Computed values

r²SCAN+D4 run on tetradymite Bi2Te2S finished: E_f = -0.34 eV atom⁻¹
r²SCAN+D4 run on orthorhombic germanium telluride (space group Cmc21, no. 36) finished: E_f = 0.07 eV atom⁻¹ [lab value: GeTe (R3m): formation enthalpy = -7.8 kcal/mol (298 K)]